Calculated properties

SrCa2MgO4 in Cmmm, No. 65 by LDA (remark: doubtful: it includes the strain energy of another functional's geometry) => excess enthalpy over a mechanical mixture of Cmmm Ca3MgO4 and Cmmm Sr3MgO4 -4.717 meV/atom